compound  symmetry  case  functional  result  measured
hexagonal Ni₃In  -  substitutional Zr on the In site (Zr_In), 1/6 substitution  r²SCAN  cell length a 5.290 Å; c-axis lattice parameter 4.186 Å; average distance from the dopant site to its 12 nearest neighbors 2.652 Å; volume change per atom 0.146 %  -
trigonal Pd₂In₃  P-3m1, no. 164  -  r²SCAN  cell length a 4.553 Å; c-axis lattice parameter 5.562 Å  a = 4.535, c = 5.512 Å (D5_13)
orthorhombic Sr₂HgAsSb  Cmc2₁, no. 36  -  HSE  cell length a 4.605 Å; lattice parameter b 16.99 Å; c-axis lattice parameter 7.998 Å; volumetric mass density 6.076 g/cm^3; average distance from each atom to its closest neighbor 2.937 Å; minimum nearest-neighbour distance 2.754 Å  -
trigonal PtTe₂  P-3m1, no. 164  substitutional Sn on the Te site (Sn_Te), 5.56% Sn substitution  r²SCAN  cell length a 4.052 Å; c-axis lattice parameter 5.396 Å; average distance from the dopant site to its 3 nearest neighbors 2.747 Å; volume change per atom -1.854 %  -
trigonal Hf₂TiSe₆  P-31m, no. 162  -  HSE06+D3  cell length a 6.359 Å; c-axis lattice parameter 6.279 Å; volumetric mass density 6.637 g/cm^3; average distance from each atom to its closest neighbor 2.585 Å; mean interlayer distance 6.279 Å  -
rhombohedral SrCo₄O₈  R-3m, no. 166  -  r²SCAN  cell length a 5.585 Å; c-axis lattice parameter 17.53 Å  -
cubic VRh₃  Pm-3m, no. 221  substitutional Si on the Rh site (Si_Rh), 1/24 substitution  r²SCAN  cell length a 3.770 Å; average distance from the dopant site to its 12 nearest neighbors 2.662 Å; volume change per atom -0.281 %  -
monoclinic ScInTe₃  Cc, no. 9  substitutional Lu on the Sc site (Lu_Sc), 1/6 substitution  r2SCAN+rVV10  cell length a 4.295 Å; lattice parameter b 21.89 Å; c-axis lattice parameter 7.086 Å; average distance from the dopant site to its 6 nearest neighbors 3.019 Å; volume change per atom 0.909 %  -
A15 W₃Si  -  substitutional Ge on the Si site (Ge_Si), 12.5% Ge substitution  r²SCAN  cell length a 4.920 Å; average distance from the dopant site to its 12 nearest neighbors 2.769 Å; volume change per atom 0.411 %  -
triclinic In₅GaP₂Sb₄  P1, no. 1  substitutional Sn on the In site (Sn_In) (site 3 of 5), 1/10 substitution  r²SCAN  cell length a 4.455 Å; lattice parameter b 7.750 Å; c-axis lattice parameter 11.73 Å; average distance from the dopant site to its 4 nearest neighbors 2.772 Å; volume change per atom 1.178 %  -
tetragonal Ca₂ZnNAs  P4/mmm, no. 123  substitutional Sb on the As site (Sb_As), 1/6 substitution  r²SCAN  cell length a 4.889 Å; c-axis lattice parameter 3.919 Å; average distance from the dopant site to its 12 nearest neighbors 3.280 Å; volume change per atom 1.403 %  -
tetragonal ZrNi₂Si₂  I4/mmm, no. 139  substitutional Ir on the Ni site (Ir_Ni), 1/10 substitution  r²SCAN  cell length a 3.765 Å; c-axis lattice parameter 9.715 Å; average distance from the dopant site to its 4 nearest neighbors 2.345 Å; volume change per atom 1.550 %  -
rhombohedral Cu₃NbS₃Se  R3m, no. 160  substitutional Co on the Cu site (Co_Cu), 1/12 substitution  r²SCAN  cell length a 7.852 Å; c-axis lattice parameter 9.444 Å; average distance from the dopant site to its 6 nearest neighbors 2.497 Å; volume change per atom -0.231 %  -
orthorhombic Ca₂Ni₃ZnSi₄  C222, no. 21  -  r²SCAN  cell length a 5.625 Å; lattice parameter b 5.643 Å; c-axis lattice parameter 9.726 Å  -
hexagonal SrAuP  P6₃/mmc, no. 194  -  r²SCAN  cell length a 4.344 Å; c-axis lattice parameter 8.505 Å; volumetric mass density 7.542 g/cm^3; average distance from each atom to its closest neighbor 2.768 Å; minimum nearest-neighbour distance 2.508 Å  -
rhombohedral FrICl₂  R-3m, no. 166  -  r²SCAN  cell length a 6.451 Å; c-axis lattice parameter 12.52 Å  -